Crystal; Symmetry; Case; Theory; Remark; Mean electron effective mass [electron masses]
orthorhombic Mg8SeTe7; Pmm2, #25; uniaxial strain ∥ [010]: +4.5%; mTASK; -; 0.37
monoclinic C12H6S6; C2/c, #15; -; rVV10; -; 2.70
BiGaSeO6; P312; -; LDA; -; 0.76
orthorhombic AlLu3O6; Cmc2_1, #36; +2.4% (100) biaxial strain; r2SCAN; -; 0.37
Y4Li4Se3STe4; Pm; -; r2SCAN; doubtful; 1.02
monoclinic C13H10N4O5; C2, #5; +3% (010) biaxial strain; rVV10; doubtful; 4.08
monoclinic B2S2O9; C2, #5; +1.5% (001) biaxial strain; r2SCAN+D3(BJ); -; 0.64
VGaF3; Pm-3m; -; r2SCAN; -; 0.50
ScInBr6; Fm-3m; -; PBEsol+SOC; -; 0.22
half-Heusler PtTiGe; -; [110] axis strained by +1.5%, remaining dimensions unchanged; PBEsol; doubtful; 0.55
triclinic C9H9ClN2O2; P-1, #2; +2.4% biaxial (001) strain at constant perpendicular cell length; rVV10; doubtful; 2.91
rhombohedral LaFCl2; R3m, #160; external pressure of 8 GPa; rev-vdW-DF2; doubtful: two programs disagree under rev-vdW-DF2; 0.91
trigonal Ga2AlAg3S6; P31c, #159; -; SG4; doubtful; 0.35
trigonal ZrP2O6H2; P-3m1, #164; +1.6% (0001) biaxial strain; rev-vdW-DF2; -; 0.92
trigonal InHgTeI; P3m1, #156; +1.6% biaxial (0001) strain at constant perpendicular cell length; SCAN; -; 0.14
monoclinic Tl4SrBaTe4; P2/m, #10; -; rVV10; -; 0.41
monoclinic C6H4BBrO2; C2/c, #15; -0.75% (001) biaxial strain; rVV10; -; 1.43
trigonal Mg2PbSe2Te; P3m1, #156; -; LDA; -; 0.24
monoclinic Mn2SeTe; Cm, #8; -; revTPSS; -; 1.16
AsSe; P21/c; -; rev-vdW-DF2; -; 0.53
orthorhombic Mg3TeSe2; Immm, #71; -1% (010) biaxial strain; r2SCAN; -; 0.28
orthorhombic NaLi2Ba3SbBi2; Ima2, #46; -; r2SCAN; -; 0.31
SrReF6; R-3; -; PBEsol; doubtful; 3.69
trigonal AlInPbF6; P312, #149; -; rMS-RPBEl; doubtful: it relaxed to a cell whose proportions differ from the given one's by over 8%; 1.97